Computed values

| crystal | space group | method | mean atomic volume [Å^3/atom] |
|---|---|---|---|
| Cs3Mg2F7 | I4/mmm | r²SCAN | 16.8 |
| MnCrO3 | Cc | r2SCAN+rVV10 | 9.8 |